Computed values

CdMgSeTe (P3m1, trigonal) was studied in evGW@r2SCAN, where its theoretical smallest direct gap equals 2.534 eV.

Mg5TeSe4 (Immm) (+1% biaxial strain in the (100) plane) was studied in r2SCAN+SOC, where its theoretical smallest direct gap equals 1.360 eV.